DFT results

| formula | space group | case | functional | result |
|---|---|---|---|---|
| cubic HfIn | Pm-3m | - | vdW-DF-cx | density of states within about 0.2 eV of the Fermi energy 1.229 states/eV per atom; average electron speed at the Fermi level 3.862 10⁵ m/s |
| orthorhombic Cu2GeSe3 | - | +1% equibiaxial strain in (001), other strain components zero | MS2 | density of states within about 0.2 eV of the Fermi energy 0.141 states/eV per atom |